Y at the Σ11 (332)[1-10] symmetric tilt grain boundary in bcc Mo, substituting on the most compressed Mo site, one solute atom per 0.93 nm² | DFT-r2SCAN (remark: this method missed its lab check) | impurity segregation energy with respect to the substitutional position in bulk Mo (negative = attractive): 0.20 eV